Calculated properties

At the r2SCAN level, AlSb(110) covered by RhPb2 shows an interface energy of 0.32 J/m². At the r2SCAN level, Pb on InAs(001) shows an interface energy of 0.46 J/m². At the r2SCAN level, TiB on β-Ga2O3(100) shows an interface energy of -0.93 J/m². At the r2SCAN level, TaSi2 on Si(001), with segregated Al shows an interface energy of 1.54 J/m². At the r2SCAN level, MoAl5 on GaN(0001) shows an interface energy of -0.37 J/m². According to r2SCAN, YSe on AlN(0001) has an interface energy of 1.46 J/m². At the r2SCAN level, Si(111) covered by NiSi, with interfacial Se shows an interface energy of 1.06 J/m². At the r2SCAN level, AlN(0001) covered by NiZn shows an interface energy of 2.02 J/m². According to r2SCAN, CdZnTe2(110) covered by NiSi has an interface energy of 1.35 J/m². At the r2SCAN level, GaN(000-1) covered by Ni3Sb shows an interface energy of 1.55 J/m². At the r2SCAN level, GaP(001) covered by RuO2 shows an interface energy of -1.42 J/m². At the r2SCAN level, Ru2Si on AlGaN2(10-10) shows an interface energy of 2.00 J/m².